With r2SCAN+rVV10, we obtain for InBiSe$_{2}$ in R3m, no. 160 an effective mass of electrons of 0.23 m0. With r2SCAN, we obtain for Y3ScGa4O12 in Pm a calculated E$_{g}$^dir of 4.812 eV. Calculations on NpIn3 in Pm-3m with HSE06 yield a magnetic moment per atom of 0.00 μ_B/atom. Calculations on Mg$_{6}$SeS$_{2}$Te$_{3}$ in P31m, no. 157 ((0001)-plane biaxial strain: -0.5%) with HSE06 yield an effective mass of electrons of 0.24 m0.